DFT results

Re-Al compound Re₃Al (Cmcm) / LDA (VWN) / density of electronic states g(E) within roughly 0.2 eV on either side of the Fermi level 0.713 states/eV per atom
platinum nickel silicide (PtNi₃Si₄) (R3) / GGA-PBEsol / density of electronic states g(E) within roughly 0.2 eV on either side of the Fermi level 0.383 states/eV per atom
tungsten molybdenum nitride (WMoN₂) (Imm2) / rev-vdW-DF2 / density of electronic states g(E) within roughly 0.2 eV on either side of the Fermi level 0.420 states/eV per atom
AlB2-type TaB2 (P6/mmm), +2.25% shear strain between [11-20] and [1-100] / GGA-PBE / calculated band gap E_g 0.00 eV; vs experiment: unstrained TaB2 (P6/mmm): band gap = 0 eV (metallic, no gap)
strontium aluminum lead oxide (SrAl₂PbO₆) (P4/mmm) / r²SCAN+rVV10 (remark: doubtful: the average over energy may be far from the value at the Fermi level itself, and can even change the other way) / density of electronic states g(E) within roughly 0.2 eV on either side of the Fermi level 0.481 states/eV per atom
EuPd2As2 (P4/mmm) / PBE+U / volume 20.4 Å3/atom
gallium selenide (Ga₆Se₇) (P2₁/m) / GGA-PBEsol / D_calc 5.861 g cm⁻³ / nearest-neighbor distance averaged over all atoms 2.537 Å / unit-cell parameter a 8.786 Å / lattice constant b 3.826 Å / c 16.61 Å / angle between the a and c axes of the conventional cell 99.80 degrees
ScGe2SbS5 (P3m1) / r²SCAN (remark: doubtful: it includes the strain energy of another functional's geometry) / E_f -0.72 eV per atom
yttrium scandium indium nitride (YSc₂InN₄) (P4/mmm) / DFT-LDA / bulk elastic modulus 202 GPa
tin zinc oxide (Sn₂ZnO₃) (Cmm2), at 6 GPa / PBE+D3(BJ) / volume 14.7 Å3/atom
2H-aluminum nitride / revTPSS / calculated smallest valence-to-conduction band gap at the same k-point 4.106 eV; vs experiment: band gap = 6.28 eV
tungsten cobalt phosphide (W₄CoP) (P4/mcc) / MACE-MPA-0 (machine-learned potential) / lowest q = 0 optical phonon frequency ν_opt (minus sign if imaginary) 57.12 cm⁻¹